[HSE06@PBE] InNbC2 in P6_3mc, -1.5% equibiaxial strain in (0001): calculated Eg^dir = 2.287 eV
[hybrid DFT (HSE06)] LaYGa2O6 in P4/mmm: calculated Eg^dir = 4.559 eV
[DFT-PBEsol] tetragonal platinous sulfide, [110], [001] shear strain component = +5.4%: calculated Eg^dir = 0.446 eV [experimental value: unstrained PtS (tetragonal, B17, P42/mmc): optical gap 0.8 eV (polycrystal)]
[DFT-PBE] Mo3S5Te, 2D sheet: calculated Eg^dir = 0.614 eV
[DFT-PBEsol] scandium sesquioxide in P6/mmm: calculated Eg^dir = 1.744 eV [experimental value: Sc2O3 (Ia-3): band gap 5.7 eV]
[HSE06@PBE] SnSi5C6 in P3m1, +0.75% equibiaxial strain in (10-10): calculated Eg^dir = 3.541 eV
[DFT-PBEsol] Ge2ZrSnO6 in R3m, at 6 GPa: calculated Eg^dir = 2.753 eV
[optB88-vdW] ordered In0.8Al0.2N in C2/m, +2% equibiaxial strain in (001): calculated Eg^dir = 0.623 eV
[HSE03] lisitsynite (KBSi2O6), pressure: 1.5 GPa: calculated Eg^dir = 7.268 eV
[revPBE] In2AlP2Sb in I-4m2: calculated Eg^dir = 0.336 eV
[HSE06@PBE] tetragonal hafnium(IV) oxide: calculated Eg^dir = 6.532 eV [experimental value: HfO2 (phase not stated): smallest direct gap 5.9 eV]
[HSE06@PBE] Na2H2SbCl in Pm, at 3 GPa: calculated Eg^dir = 1.568 eV
[hybrid DFT (HSE06)] lanthanum aluminium oxide in P3m1: calculated Eg^dir = 3.973 eV [experimental value: LaAlO3 (perovskite, R-3c): band gap 5.6 eV]
[DFT-PBE] cubic barium metatitanate, [001], [110] shear strain component = +1.12%: calculated Eg^dir = 1.890 eV [experimental value: unstrained BaTiO3 (Pm-3m): band gap 3.41 eV (thermal gap from high-temperature equilibrium conductivity (above 600 C), conductivity minimum vs PO2)]
[hybrid DFT (HSE06)] GaAl2B2As5 in Imm2: calculated Eg^dir = 1.136 eV
[DFT (LDA)] ordered MoS1.5Se0.5 in P3m1, [1-100] axis strained uniaxially by +2.4%: calculated Eg^dir = 1.228 eV